Calculated properties

1. Co2AlFe [P4/mmm]: EAM (force field) bulk modulus B_0 166 GPa
2. HfZrCN [R3m], O at the N position, with 25% oxygen: r2SCAN lattice parameter a 3.259 Å, unit-cell edge length c 16.04 Å, average distance from the impurity site to the 6 nearest atoms 2.364 Å, per-atom volume change ΔV/V_0 0.100 %
3. KBa3 [P63/mmc]: r2SCAN volume per atom 69 Å³ per atom
4. TaN, slab cut parallel to the (11-20) plane, ≈7 Å thick, Ta → W substitution at the outermost Ta sites: revPBE work function 4.6 eV
5. Li3PSeS3 [Cm], Br at the Se position, 1 out of 8: r2SCAN (remark: doubtful: it includes the strain energy of another functional's geometry) substitution energy E_sub 0.0 eV
6. ordered InP0.5As0.5 [R3m], (11-20) face, 6.3 Å thin film: PBEsol surface energy per unit area 0.6 J m-2
7. RhCo2Ni2 [Immm]: PBEsol average distance between Ni and its 12 nearest neighbours 2.518 Å
8. BAlN2 [P3m1], (11-20) face, 5.7 Å thin film: PBE+D3(BJ) VBM depth below vacuum 5.1 eV
9. Pt2PBr [R3m], freestanding sheet, 3-layer-thick film: PBE (remark: doubtful) VBM depth below vacuum 5.2 eV
10. 3C-GaP, neutral vacancy on the Ga sublattice, supercell of 32 atoms: revPBE (remark: doubtful: the moment doesn't fit the electron count, so bands are partly filled on this k-mesh) M_tot per cell 1.884 μB, highest spin moment of any atom 0.334 μB
11. Si8C7Ge [Pm]: r2SCAN (remark: doubtful: it includes the strain energy of another functional's geometry) formation enthalpy -0.1 eV per atom
12. beta-brass (CuZn) [Pm-3m], (110) surface, 14.7 Å film: revPBE+D3(BJ) work function 4.5 eV
13. ordered Ta0.5Nb0.5N, slab cut parallel to the (010) plane, about 12 Å thick, orientation given in the ordered crystal's axes, with carbon in place of the outermost nitrogen: PBE calculated band-gap energy 0.0 eV
14. CdSnI3Br [Cm], sheet, 1 layer: rev-vdW-DF2 (remark: doubtful) electron affinity (EA) 4.2 eV
15. CaPbB4C4 [I422]: PBE theoretical density 4.801 g/cm^3, ⟨d_NN⟩ 1.805 Å, lattice parameter a 5.381 Å, unit-cell edge length c 8.089 Å, average distance between Ca and its 16 nearest neighbours 2.882 Å, average distance between Pb and its 16 nearest neighbours 2.882 Å
16. Fe6CoNiB8 [C2]: LDA calculated band-gap energy 0.0 eV
17. Si2P2O [Cmc21]: LDA hole effective mass m_h* harmonically averaged over directions 0.877 m_0
18. ordered Cd0.75Zn0.25Te0.5Se0.5 [Cmm2]: PET-OMAD-S (machine-learned potential) volume per atom 30 Å³ per atom
19. LaY2 [P-6m2]: PBEsol lattice parameter a 3.610 Å, unit-cell edge length c 17.22 Å, theoretical density 5.412 g/cm^3, ⟨d_NN⟩ 3.523 Å, minimum atomic pair distance r_min 3.470 Å
20. Pb6S5Se [C2/m], (010) face, 6.3 Å thin film: RPBE calculated band-gap energy 0.0 eV
21. beta-MnB, (001) face, 6.2 Å thin film: r2SCAN (remark: doubtful) work function 4.5 eV
22. Cu3Au-type MnPt3: PBEsol net spin moment 1.1 μB/atom; vs measured: saturation moment per atom = 1.03 μB (Cu3Au type, 77 K)
23. TiSiO4 [Cmmm], (100) face, 9.5 Å thin film: PBE surface energy per unit area 0.7 J m-2
24. Ca2Ag7 [Cmcm]: SCAN DOS near E_F (about ±0.4 eV) 0.367 states/eV per atom
25. C54 TiGe2, (010) face, 6.4 Å thin film: optB88-vdW DOS near E_F (about ±0.2 eV) 0.501 states/eV per atom
26. B6AsP2Sb3 [P31m]: PBE (remark: doubtful: the gap is so narrow that the bands may be inverted) hole effective mass m_h* harmonically averaged over directions 0.327 m_0
27. rock-salt KCl [Fm-3m], (110) surface, 20.3 Å film: HSE06 electron affinity (EA) 1.2 eV; vs measured: KCl (Fm-3m): electron affinity = 0.38 eV (single crystal, additively coloured crystal with K colloids, 300-450 C, assuming metal work function 2.2 eV, electronic conductivity temperature dependence)
28. monoclinic Ag2CO3, (001) face, 14.8 Å thin film: PBEsol electron affinity (EA) 5.4 eV
29. ordered Si0.5Ge0.5 [P-3m1], (11-20) face, 9.9 Å slab, dangling bonds saturated with H: PBE nucleus-to-nucleus film thickness excluding hydrogen atoms 8.004 Å, smallest separation between two non-hydrogen atoms 2.365 Å
30. Hg3O2Cl2 [P21/c], (001) face, 12.8 Å thin film: PBE (remark: doubtful: the cells may differ in a second way, such as a distortion that only some of them made, so their differences needn't come from the stated change) ⟨d_NN⟩ 2.183 Å, z_max − z_min of the slab's atomic positions 16.90 Å, minimum atomic pair distance r_min 1.996 Å
31. alpha-CsPbI3 [Pm-3m]: HSEsol calculated band-gap energy 1.8 eV
32. K2S [Fm-3m], (111) surface, 12.7 Å film: PBEsol VBM depth below vacuum 3.3 eV